## Ag4TeS4 (I4/m)
r2SCAN results
Drude plasma energy ħΩ_p: 2.60 eV
√⟨v_F²⟩: 3.25 ×10⁵ m/s
product of resistivity and mean free path: 26.5 ×10⁻¹⁶ Ω m²
lowest Drude plasma frequency: 2.18 eV
plasma frequency along the direction where it is highest: 3.28 eV
figure of merit ρλ along the optimal transport axis: 18.0 ×10⁻¹⁶ Ω m²